When a surface O atom (bonded to 3 Al, and to Al of the adsorbate; 0.1 Å below the adsorbate-free surface's top heavy atom; one of 3 alike) beside intact adsorbed AlCl3 on bare α-Al2O3 (0001) substrate (0.73 nm⁻² coverage) is calculated with HSE06 ΔSCF on r2SCAN+rVV10 geometries (remark: its lab check passed, but had no case like this), the O 1s XPS binding energy referred to the vacuum level of the surface before adsorption and calibrated to a single measured peak is 536.45 eV and the O 1s BE shift from the substrate signal is 1.21 eV.

When the reaction O-[C3H9Si]* + MoO2Cl2 → O-MoOCl2(O[C3H9Si])* at a full inhibitor layer of (dimethylamino)trimethylsilane (bound by SiMe3(NMe2) + H* → SiC3H9* + C2H7N; 2.5 per nm²), less one molecule per cell, on amorphous HfO2 with 6.7 OH/nm² (1.19 nm² supercell, gas pressure 10 Pa) is calculated with transition-state theory on HSE06-D3(BJ)//r2SCAN+rVV10 (remark: not checked against measurements; one patch of a glass that a learned potential made; with estimated vibrations), the log10(net TOF / s⁻¹) at 250 °C, without competing reactions is -8.9, the log10(net TOF / s⁻¹) at 400 °C, without competing reactions is -5.6 and the log10(net TOF / s⁻¹) at 550 °C, without competing reactions is -5.0.

We ran HSE06 (partly with r2SCAN force constants) + T-matrix and Boltzmann transport on magnesium replacing zinc in ZnInGaO4 (space group R3m) (1 × 10²⁰ neutral defects per cm³, ordered configuration, averaged over crystal directions) (remark: the same calculation in r2SCAN missed its lab check; the real, disordered material conducts heat much less well) and found that its κ_lat at 300 K with the defects modeled as pure mass disorder is 24.2 W/mK and its lattice thermal conductivity κL at 300 K including only the force-constant perturbation of the defect is 25.1 W/mK.

When a cluster of 5 copper atoms on the (100) face of silicon (2×1 reconstruction), with one NH2 and one H coadsorbed on every dimer and all NH2 lined up on one side of the row (minimum-energy configuration found, non-reacted with the surface) is calculated with r2SCAN+rVV10 (remark: this method missed its lab check; an atom lies within the surface; may include a change of the surface itself; includes the cost of raising sunken adatoms to the surface; rests on an intact structure that is metastable against reacting with the surface), the energy per atom to break the cluster up completely into isolated adatoms on the surface is 0.70 eV and the E_detach (one atom to an isolated adatom) is 1.04 eV.

When a C atom (in C9H9O3Ru; bonded to 2 H, C and Ru) of the adsorbed product of the step Ru(dmbd)(CO)3 → C9H9O3Ru* + H* (Ru(dmbd)(CO)3 dissociates at a C-H bond of one of the diene's methyls; dmbd = 2,3-dimethylbutadiene) on clean (0001) surface of ruthenium (0.99 nm⁻² coverage) is calculated with PBEsol ΔSCF on r2SCAN+rVV10 geometries (remark: its lab check passed, but had no case like this; the product may have lower forms), the C 1s binding energy (referenced to the Fermi level, calibrated to one measured line) is 284.30 eV.

We ran r2SCAN+rVV10 on Sr(C5Me5)2 adsorbed on bare Cu(111) (coverage 0.67 per nm², intact) and found that its Q_Bader(adsorbate), net is 0.06 e and its work function shift upon adsorption is -1.23 eV.

We ran r2SCAN on r2SCAN+rVV10 geometries on a C atom (bonded to 2 H and 2 C; C-C 1.52 Å; one of 3 alike) of intact adsorbed HexSH on Mo(110) slab with a p(2×1) array of O adatoms in threefold-coordinated hollows (½ monolayer) (0.89 nm⁻² coverage) (remark: at best metastable, as a reacted form is lower; the hole is probably overscreened in this small cell) and found that its Bader charge on core-ionised C, counting the hole's positive charge is -1.06 e and its gain in QTAIM electron population of the adsorbate due to the core hole (exaggerates the charge transfer) is 0.30.

We ran r2SCAN + SOC + Boltzmann transport with a constant mean free path on LaNiC2 (space group Amm2) (r2SCAN structure, axes a < b < c) (remark: the same calculation in r2SCAN missed its lab check; so anisotropic that a polycrystal's value can lie far from the mean) and found that its apparent Hall density at T = 295 K based on the magnitude of the average RH is 13.2 ×10²² cm⁻³ and its Hall mobility at 295 K normalized to a 1 nm mean free path is 0.280 cm2/V·s.

When the gas-phase dissociation (SiMe2OMe)2O → CH3OSi(CH3)2OSi(CH3)2OCH2 + H (parent molecule: 1,3-dimethoxytetramethyldisiloxane) is calculated with PBE0-D3(BJ)//ωB97X-D3(BJ) (remark: not checked against measurements), the bond dissociation energy at 0 K is 3.91 eV.

When the aqueous cleavage of the Si-H bond of Si(SiH3)F2-H (a cluster model of silicon) by HF2⁻ (3 further explicit waters, etchant at 1 mol/L, associative path) is calculated with ωB97M-V/SMD//B3LYP-D4 (remark: this method missed its lab check), the free energy of the pre-reaction complex with respect to the isolated reactants at 25 °C is 11.8 kJ mol⁻¹, the ΔG of TS1 for Si-F bond formation at 25 °C with respect to the separate reactants is 12.3 kJ mol⁻¹, the G(first intermediate, adduct) − G(separated reactants) at 25 °C is -7.5 kJ mol⁻¹, the Gibbs free energy of TS2 (Si–F bond formation with H transfer) relative to the separated reactants at 25 °C is 23.2 kJ mol⁻¹, the ΔG of the second intermediate vs. separated reactants (adduct, 25 °C) is 20.4 kJ mol⁻¹ and the Gibbs energy of the third transition state relative to the separated reactants (Si-H breaks and H transfer, 25 °C) is 29.6 kJ/mol.

When a polar o-phase (Pca21) ZrO2 (001) film with 2 layers of metal ions and vacuum on both sides (1 extra F⁻ on the positive face and 1 F in place of O on the negative per 27 Å² cell, polar c-axis, faces named by the as-cut polarization direction) is calculated with r2SCAN+rVV10 (remark: not checked against measurements; the film left that phase as it relaxed, and what it became depends on the search), the average bond length in cation layer 1 from the positive polar surface is 2.040 Å and the average bond length in cation layer 2 from the positive polar surface is 2.096 Å.

We ran r2SCAN+rVV10 on the etch step (*N)3SiF + HF(g) + H2O(g) → (*N)2SiF2 + *NH + H2O(g) (HF breaking the Si-N back bond, with H2O as the proton's relay) on amorphous Si3N4 with 4.3 F and 4.3 NH per nm² (at the Si that starts bonded to F at 1.58, N at 1.73, N at 1.77 and N at 1.80 Å, whose 1.77 Å bond breaks, 1.16 nm² cell) (remark: one patch of a glass that a learned potential made; one site of one small amorphous model; the surface is metastable, as it has a lower form) and found that its barrier ZPE correction (referenced to the adsorbed initial state) is -0.08 eV, its ΔZPE (separated reactants → TS) is 0.09 eV and its ZPE correction to the coadsorption energy of both molecules before reaction is 0.16 eV.

When vacancy-compensated, anion-doped Pca2₁ HfO2 with N on 9.38% of anion sites and 4.69% of O sites empty (Hf32O55N6 supercell, zero stress) is calculated with r2SCAN+rVV10, the V/N_cation is 33.28 Å^3 and the mean polar displacement of the anions from their fluorite sites is 0.217 Å.

When an iridium interstitial in IrAl (space group Pm-3m) is calculated with DFT (r2SCAN) (remark: a host atom left its site as it relaxed), the ΔV_rel, 216-site supercell is 32.4 Å^3, the d_min(defect–Al) is 2.22 Å and the Bader charge of the Ir defect atom is -1.84 e.

When dissociative electron attachment to gas-phase GeH2(AsH3) yielding rearranged GeH(AsH3)⁻ and H is calculated with B2GP-PLYP-D3(BJ)//ωB97X-D3(BJ) (remark: not checked against measurements), the reaction threshold energy from thermochemistry at 0 K is 0.27 eV.

We ran DFT (r2SCAN) on the lithium-lithium pair (Li_Ga–Li_i) in GaN (charge -1, Cs symmetry, local vibrational mode: the 2nd highest of 9 found about its light atoms, mainly a stretch of N-Li) (remark: further local modes may be missing; may lie within the host's longitudinal optical band) and found that its isotope shift of the harmonic wavenumber (⁶Li in place of ⁷Li at both of the defect's Li) is 10.6 cm-1 and its harmonic wavenumber shift Δν for ¹⁵N-for-¹⁴N substitution at one nitrogen atom 1.90 Å from the defect's lithium is -12.2 1/cm.